Calculated properties

crystal  symmetry  case  method  remark  result
chlorinated monoclinic HfO2(-111), with 9.2 Cl per nm²  -  top Hf atom (originally bonded to 4 O and 3 Cl) carrying 1 OH (the surface has 1 Cl fewer), 1.31 nm² cell  r²SCAN+rVV10  a state may be metastable; includes the strain of a crowded layer  atomic charge of Hf from Bader analysis 2.69 e; total Bader charge of the ligands -0.70 e; Hf atom outward displacement -0.02 Å; length of the shortest bond between Hf and a surface atom 2.03 Å; number of bonds still linking the Hf atom to the surface 6
ordered Mg0.75Cd0.25Te  P-43m, No. 215  Hf substitutional on Mg (Hf_{Mg}), alloy with ordered site occupancies  r²SCAN+rVV10  -  Bader charge on Hf for defect charge state q = +2 1.86 e; Bader charge on Hf for defect charge state q = +1 1.62 e; Bader charge on Hf for defect charge state q = -1 1.49 e